Simulation summary

Cu1 Ni2 Sn4 in R-3m, no. 166; r²SCAN; ΔEf -0.12 eV atom⁻¹
Cs2ZnSi in Cmcm, -1% biaxial strain in the (001) plane; HSE; longest Cs bond length in the first coordination shell 4.405 angstrom; (001) out-of-plane strain 0.919 %
Co1 Ir1 Lu2 in P4/mmm, no. 123; DFT-LDA (remark: doubtful: the smearing may have much effect on the result); density of electronic states g(E) within roughly 0.2 eV on either side of the Fermi level 0.540 states/eV per atom; Fermi velocity averaged over the Fermi surface 3.890 10⁵ m/s; maximum local spin moment 0.000 μ_B
Mo1 N4 Na2 Si1 in I-4, no. 82, biaxial ε∥ = +1.5%, (001) plane; AM05; calculated lowest direct bandgap 2.616 eV
InAl5Sb6 in Pm; mBJ; orientationally averaged effective hole mass (harmonic average) 0.246 m_0
FeCo3B2 in Fmm2; PET-OMat-S (machine-learned potential); softest optical mode frequency at q = 0 (negative if unstable) 152.1 cm^-1
Ge2 Se1 Te1, nanosheet, ε_biax = -0.75% in plane; PET-OMAD-S (machine-learned potential); softest optical mode frequency at q = 0 (negative if unstable) 63.45 cm^-1
C4 Hf5 N2 Zr1 in C2/m, no. 12; r²SCAN; ΔEf -1.50 eV atom⁻¹